First-principles data

| crystal | space group | system | method | remark | result |
|---|---|---|---|---|---|
| Al(C₂H₅)₃ on Al/Co-terminated CoAl(110) with 4.4 preadsorbed C₂H₅ per nm² | - | 0.91 nm² cell | optB88-vdW//rev-vdW-DF2 | the same calculation in rev-vdW-DF2 missed its lab check on clean surfaces; an adsorbed state may be short-lived; it may split as it lands | Ead (negative = bound) -0.95 eV |
| bond scission in Ru(CO)₅* to give Ru(CO)₄* and CO* on Al-terminated RuAl(100) with a pre-existing H adlayer of 16.1 atoms per nm² | - | 1.61 nm² cell | harmonic transition-state theory on rev-vdW-DF2 | this method missed its lab check on clean surfaces' barriers; any barrier to entering the layer is left out; may be too fast, as any rise to the separated fragments isn't counted | common logarithm of the reaction probability per surface collision from the gas phase at 300 °C, layer blocking not included 0.0 |
| H-terminated Si(100)-(2×1) (one H per dimer atom) | - | band of the C-C stretch of CH3 bonded to C (mixed with the N-C stretch of CH3 bonded to N; N-C stretch of CH2 bonded to C and N; the 2nd highest in wavenumber of 3 such; one mode per cell) at the reacting site after the step Si-H* + Hf(NEtMe)4 → Si-Hf(NEtMe)3* + HNEtMe, 1.2 nm² cell | DFT (PBEsol) | the product may have lower forms | harmonic frequency ω 993 cm-1 |
| gaseous Hf(GeH3)(NMe2)3⁻ | - | doublet, anion of: tris(dimethylamido)(germyl)hafnium | ωB97X-D3(BJ) | the ion is at best metastable | widest angle at hafnium between two Hf–N bonds 119 ° |
| AlSb (F-43m) with 6.25% of the Al atoms replaced by Be (1.1×10²¹ cm⁻³) | - | periodic array of neutral dopants, at the undoped r2SCAN+rVV10 lattice, no spin-orbit coupling | HSE06 on r2SCAN geometries | not checked against measurements | carrier group velocity at the Fermi surface divided by that of the pristine host band, corrected for the array's zone folding 1.01; unfolded spectral weight at the Fermi level 97 %; contribution of beryllium orbitals to the band on the Fermi surface (FS) 1.6 %; replaced-atom character of the undoped band at the Fermi surface 0.9 % |
| reaction H2* + Cl* → HCl* + H* on Si-terminated tetragonal MoSi2(112) precovered with 8.1 Cl per nm² | - | 1.24 nm² cell | rev-vdW-DF2 | this method missed its lab check on clean surfaces' barriers; the surface itself rearranges; the layer rearranges into a lower form than its reference; the layer has a lower arrangement that the search missed; may include a further rebuilding of the surface | ETS − EIS, with the reactants adsorbed separately as the initial state 1.28 eV; activation energy of the reverse reaction from the separately adsorbed products 1.33 eV |
| RuO₄ on clean In₀.₅Ga₀.₅As(110) | - | coverage 0.69 per nm², intact | r2SCAN+rVV10 | the alloy is an ordered stand-in; a bond of the surface opens | surface distortion energy 4.23 eV; adsorbate strain energy (distortion/interaction analysis) 4.96 eV; adsorbate-surface interaction energy relative to the deformed fragments -12.16 eV; Ec^nl contribution to E_ads -0.38 eV; ΔZPE of adsorption 0.01 eV; highest adsorbate harmonic frequency 1010 cm-1 |
| Ti2AlC | P63/mmc | Sb on Ti's site | optB86b-vdW on r2SCAN geometries | not checked against measurements | heat of solution of antimony (references: bulk Sb and bulk Ti) 4.09 eV |
| amorphous Ga2O3 | - | O atom (of a hydroxyl; neighbours Ga at 1.88 Å (which has 4 O), Ga at 1.96 Å (5 O); H at 0.982 Å; 0.98 Å from the defect) at interstitial H (charge +1; as a hydroxyl; nearest metals Ga at 2.5 Å, Ga at 2.5 Å, Ga at 2.7 Å, Ga at 2.9 Å and Ga at 3.1 Å) | r2SCAN ΔSCF | a learned potential made the glass; without the cell's charged background, about 0.2 eV higher per unit of positive charge | core-electron binding energy shift ΔCEBE of O 1s from the O mean in the defect-free film 1.58 eV |
| hydroxylated anatase TiO2(001), with 4.7 terminal OH per nm² | - | surface Ti atom (bonded to 5 O, and to O of the adsorbate; 1.5 Å below the adsorbate-free surface's top heavy atom) beside adsorbed atomic O, coverage 0.78 per nm² | PBEsol ΔSCF on r2SCAN+rVV10 geometries | the real surface's full reconstruction is left out; a bond of the surface opens; less sure for a transition metal in a compound | ΔBE(Ti 2p3/2) vs. the substrate peak -0.31 eV |
| amorphous 1:1:4 indium-gallium-zinc oxide | - | O atom (bonded to 2 In and 2 Zn; 2.56 Å from the defect) at an O vacancy holding one H (charge -1; as H on metal; the missing O was bonded to 1 In and 2 Zn; nearest metals Zn at 1.6 Å, Zn at 1.8 Å, In at 1.8 Å, Zn at 2.8 Å and In at 2.9 Å) | DFT (r2SCAN) | not checked against measurements; a learned potential made the glass; metals trap two of the electrons, and in HSE06 such forms are almost never as stable as charge +1; without the cell's charged background, about 0.2 eV higher per unit of positive charge; with the core hole its sign may differ | initial-state O 1s core-level binding energy shift relative to the O average in the defect-free film 0.13 eV; defect-induced initial-state shift in the O 1s binding energy of the same atom -0.30 eV |
| SiH₂Cl₂* scission to SiH₂Cl* + Cl* over Ni-terminated δ-phase Ni₂Si (100) (lattice axes b < a < c) carrying 2.9 preadsorbed PF₃ per nm² | - | 1.05 nm² cell | harmonic transition-state theory on RPBE//rev-vdW-DF2 | the layer rearranges into a higher form than its reference, and a lower one may exist; the barrier may be too low, as DFT didn't follow the whole path | log10 of the reverse rate coefficient in s⁻¹ per surface site at 300 °C, for unit coverages of the reacting species 3.6; common logarithm of the reaction probability per surface collision from the gas phase at 300 °C, layer blocking not included -7.3 |